Simulation summary

RPA on r2SCAN's orbitals run on interstitial Li in amorphous HfSiO4, net charge +1, mean of the cells (remark: not checked against measurements; a learned potential made the glass; from 1 of 3 cells) finished: change from r2SCAN in the barrier to migrate 10 Å from its lowest site = -0.02 eV
RPA on r2SCAN's orbitals run on additional Ag atom in organosilicate glass (SiCOH) containing one CH3 group for every three Si, net charge +1, mean of the cells (remark: not checked against measurements; the glass is a bond-switching model; from 1 of 3 cells) finished: change from r2SCAN in the barrier to migrate 10 Å from its lowest site = -0.03 eV
RPA on r2SCAN's orbitals run on interstitial Ag in amorphous HfO2, net charge +1, mean of the cells (remark: not checked against measurements; a learned potential made the glass; a lower path may be missing; the glass settles at the lowest site, which raises the barrier; from 1 of 4 cells) finished: change from r2SCAN in the barrier to migrate 10 Å from its lowest site = 0.18 eV